First-principles data

| Crystal | Space group | System | Theory | Remark | Isotropic hyperfine parameter a for ²⁷Al [MHz] | ²⁷Al dipolar hyperfine coupling b (A∥ = a_iso + 2b) [MHz] |
|---|---|---|---|---|---|---|
| AlN | - | interstitial N (N_i), charge 0, spin 1/2, about Cs symmetry, nucleus: Al with 4 N at 1.87 to 1.90 Å, 4.44 Å from the atom with the most spin, mean of 2 alike | HSE | the isotropic part lacks core polarization | 4.01 | 0.63 |
| α-Al2O3 | R-3c | F on O's site next to interstitial H, charge +1, spin 1/2, about C1 symmetry, nucleus: Al with 5 O at 1.86 to 1.95 Å, 1 H at 1.93 Å and 1 F at 2.03 Å, 1.93 Å from the atom with the most spin | DD-PBE0 on HSE06 geometries | this charge is never the stable one; the isotropic part lacks core polarization | -22.1 | 3.90 |